DFT results

ZnO in the flat-layer P6_3/mmc-type hexagonal structure (planarity imposed), 8.33% of cation sites occupied by Cd, clamped to the wurtzite phase's (0001) plane at 0% biaxial strain, one quasi-random Zn44Cd4O48 cell by HSE06 on r2SCAN+rVV10 geometries (remark: not checked against measurements) -> highest filled level relative to the wurtzite film's (aligned at the anions) 0.12 eV, lowest empty level relative to the wurtzite film's (aligned at the anions) 0.43 eV